r2SCAN meta-GGA run on BiInSnO₆ (P4₂nm) finished: 11 component of the elastic stiffness tensor in Voigt notation = 207 GPa, 12 component of the elastic stiffness tensor in Voigt notation = 149 GPa, 13 component of the elastic stiffness tensor in Voigt notation = 134 GPa, 33 component of the elastic stiffness tensor in Voigt notation = 362 GPa, 44 component of the elastic stiffness tensor in Voigt notation = 74.7 GPa, 66 component of the elastic stiffness tensor in Voigt notation = 173 GPa
r2SCAN+rVV10 run on C₂₄H₁₄O₄ (P1̄) finished: 11 component of the elastic stiffness tensor in Voigt notation = 16.6 GPa, 12 component of the elastic stiffness tensor in Voigt notation = 14.5 GPa, 13 component of the elastic stiffness tensor in Voigt notation = 5.6 GPa, 22 component of the elastic stiffness tensor in Voigt notation = 28.0 GPa, 23 component of the elastic stiffness tensor in Voigt notation = 5.6 GPa, 33 component of the elastic stiffness tensor in Voigt notation = 42.6 GPa
r2SCAN meta-GGA run on MgW₂Rh₉ (P4/mmm) finished: 11 component of the elastic stiffness tensor in Voigt notation = 406 GPa, 12 component of the elastic stiffness tensor in Voigt notation = 182 GPa, 13 component of the elastic stiffness tensor in Voigt notation = 183 GPa, 33 component of the elastic stiffness tensor in Voigt notation = 370 GPa, 44 component of the elastic stiffness tensor in Voigt notation = 165 GPa, 66 component of the elastic stiffness tensor in Voigt notation = 192 GPa
r2SCAN meta-GGA run on La₂NiPdZn₄ (Amm2) finished: 44 component of the elastic stiffness tensor in Voigt notation = 18.9 GPa, 55 component of the elastic stiffness tensor in Voigt notation = 32.5 GPa, 66 component of the elastic stiffness tensor in Voigt notation = 58.0 GPa
r2SCAN meta-GGA run on Hf₂V₃Co (R3̄m) finished: 11 component of the elastic stiffness tensor in Voigt notation = 253 GPa, 12 component of the elastic stiffness tensor in Voigt notation = 117 GPa, 13 component of the elastic stiffness tensor in Voigt notation = 145 GPa, 33 component of the elastic stiffness tensor in Voigt notation = 257 GPa, 44 component of the elastic stiffness tensor in Voigt notation = 83.2 GPa, 14 component of the elastic stiffness tensor in Voigt notation = 11.8 GPa
r2SCAN meta-GGA run on Tm₂MoO₆ (C2/c) finished: 46 component of the elastic stiffness tensor in Voigt notation = 10.5 GPa
r2SCAN+rVV10 run on Ba₂InTiS₅ (Cmc2₁) finished: 44 component of the elastic stiffness tensor in Voigt notation = 25.9 GPa, 55 component of the elastic stiffness tensor in Voigt notation = 35.9 GPa, 66 component of the elastic stiffness tensor in Voigt notation = 31.6 GPa
r2SCAN meta-GGA run on GdFe₂Ge₂ (I4/mmm) finished: 11 component of the elastic stiffness tensor in Voigt notation = 175 GPa, 12 component of the elastic stiffness tensor in Voigt notation = 89.5 GPa, 13 component of the elastic stiffness tensor in Voigt notation = 73.4 GPa, 33 component of the elastic stiffness tensor in Voigt notation = 185 GPa, 44 component of the elastic stiffness tensor in Voigt notation = 61.6 GPa, 66 component of the elastic stiffness tensor in Voigt notation = 85.0 GPa